{"compound": "Ge(001)-(2×1) with all other surface sites capped by H", "system": "reaction GeH3SiH3(g) → GeH3* + SiH3* (dissociative adsorption) at the two atoms of one dimer (bare Ge and bare Ge), periodic surface cell, 2.56 nm²", "method": "transition-state theory on RPBE//r2SCAN+rVV10", "remark": "r2SCAN+rVV10 missed its lab check on barriers", "log10 of the rate of crossing the barrier in s⁻¹ (from the gas at 1 Torr, per free site, 300 °C)": -7.4, "log10 of the rate of crossing the barrier in s⁻¹ (from the gas at 1 Torr, per free site, 400 °C)": -6.1, "log10 of the rate of crossing the barrier in s⁻¹ (from the gas at 1 Torr, per free site, 500 °C)": -5.2}
{"compound": "a rearranged form of amorphous Ta2O5 with OH, after adsorbing 1.6 HCl per nm²", "system": "1.27 nm² cell", "method": "r2SCAN+rVV10", "remark": "one patch of a glass that a learned potential made; the starting surface has a lower form", "mean Bader charge before the modification (surface O bonded to 1 H of the added atoms) [e]": -1.20, "mean Bader charge after the modification (surface O bonded to 1 H of the added atoms) [e]": -1.24, "mean length of the intact back bonds to Ta before the modification (surface O bonded to 1 H of the added atoms) [Å]": 1.948, "mean length of the intact back bonds to Ta after the modification (surface O bonded to 1 H of the added atoms) [Å]": 2.099}